First-principles data

PtSBr2 [P21/m] | rVV10 | formation energy -0.44 eV/atom
SrAu5 [P6/mmm] | PBEsol | Drude plasma energy (mean over directions) 5.817 eV | Drude plasma energy (in the basal plane) 4.668 eV | Drude plasma energy (along c) 7.611 eV | resistivity times mean free path, ρλ (mean over directions) 14.21 10⁻¹⁶ Ω m² | resistivity times mean free path, ρλ (in the basal plane) 20.38 10⁻¹⁶ Ω m² | resistivity times mean free path, ρλ (along c) 8.852 10⁻¹⁶ Ω m²
TaW3Nb2 [Cmm2], constrained to the TaW3Mo2 lattice | PBEsol | density of states within about 0.2 eV of the Fermi level 0.619 states/eV per atom | Drude plasma energy (mean over directions) 7.094 eV | resistivity times mean free path, ρλ (mean over directions) 7.487 10⁻¹⁶ Ω m²
ordered LiInS1.5Se0.5 [C2] | PBEsol | transverse speed of sound in a polycrystal 2.034 km/s | elastic Debye temperature 237.8 K